Simulation summary

compound; space group; case; method; remark; result
trigonal MoS3TaTe; P3m1; -; rVV10; doubtful: two programs disagree under rVV10; "density of states within about 0.2 eV of the Fermi level 0.550 states/eV per atom; elastic constant C11 109.9 GPa"
cubic Co2HfSc; Fm-3m; -; GGA-PBEsol; -; "density of states within about 0.2 eV of the Fermi level 0.615 states/eV per atom; mean Fermi velocity 4.117 10⁵ m/s; spin polarisation near the Fermi level 13.79 %; largest spin moment on one atom 0.659 μB"
NbAu; Cmme; -; WC+SOC; -; "density of states within about 0.2 eV of the Fermi level 0.647 states/eV per atom; mean Fermi velocity 5.038 10⁵ m/s"
orthorhombic CY2; Cmcm; -; HSE; -; density of states within about 0.2 eV of the Fermi level 0.458 states/eV per atom
Ba2ScO3; Immm; -0.75% uniaxial strain along [001]; r²SCAN; -; "density of states within about 0.2 eV of the Fermi level 0.123 states/eV per atom; energy relative to the unstrained cell 0.435 meV/atom; uniaxial stress, positive in tension -1.018 GPa"
hexagonal NW; P6_3/mmc; -; HSE; -; "density of states within about 0.2 eV of the Fermi level 0.320 states/eV per atom; mean Fermi velocity 9.846 10⁵ m/s"
hexagonal Al5PdY3; P-62m; -; LDA (VWN); -; density of states within about 0.2 eV of the Fermi level 0.324 states/eV per atom
cubic CuRhScZr; F-43m; +0.75% biaxial strain in the (001) plane; GGA-PBEsol; -; "density of states within about 0.2 eV of the Fermi level 0.752 states/eV per atom; mean Fermi velocity 3.893 10⁵ m/s; energy relative to the unstrained cell 0.792 meV/atom; mean in-plane stress, positive in tension 1.027 GPa"
SrGdO4; Cm; -; GGA-PBEsol; doubtful: the cells may be in different spin or electronic states, so their differences needn't come from the stated change; density of states within about 0.2 eV of the Fermi level 0.512 states/eV per atom
AlB2-type TiB2; P6/mmm; -2.25% uniaxial strain along [11-20]; GGA-PBEsol; -; "density of states within about 0.2 eV of the Fermi level 0.129 states/eV per atom; energy relative to the unstrained cell 8.951 meV/atom; uniaxial stress, positive in tension -15.38 GPa"
SrCuSn; P63/mmc; -; r²SCAN; -; "density of states within about 0.2 eV of the Fermi level 0.805 states/eV per atom; Drude plasma energy (mean over directions) 4.567 eV; Drude plasma energy (in the basal plane) 5.524 eV; Drude plasma energy (along c) 1.246 eV; resistivity times mean free path, ρλ (mean over directions) 15.12 10⁻¹⁶ Ω m²; resistivity times mean free path, ρλ (in the basal plane) 10.87 10⁻¹⁶ Ω m²"
hexagonal AsAuCa; P-6m2; -; HSE; -; "density of states within about 0.2 eV of the Fermi level 0.174 states/eV per atom; mean Fermi velocity 6.030 10⁵ m/s"
ZrCo2As2; I4/mmm; -; r2SCAN+rVV10; -; "density of states within about 0.2 eV of the Fermi level 0.359 states/eV per atom; spin polarisation near the Fermi level -14.85 %; largest spin moment on one atom 0.768 μB"
tetragonal Cu2InRh; P4/mmm; +2.4% uniaxial strain along [001]; r²SCAN; -; "density of states within about 0.2 eV of the Fermi level 0.218 states/eV per atom; mean Fermi velocity 7.277 10⁵ m/s; energy relative to the unstrained cell 3.409 meV/atom; uniaxial stress, positive in tension 3.243 GPa"
rhombohedral AlNb2V3; R-3m; +1.2% biaxial strain in the (11-20) plane; r2SCAN+SOC; -; "density of states within about 0.2 eV of the Fermi level 0.996 states/eV per atom; energy relative to the unstrained cell 3.356 meV/atom; mean in-plane stress, positive in tension 2.883 GPa"
tetragonal HfInZnZr; I4/mmm; at 15 GPa; rMS-RPBEl; -; density of states within about 0.2 eV of the Fermi level 0.732 states/eV per atom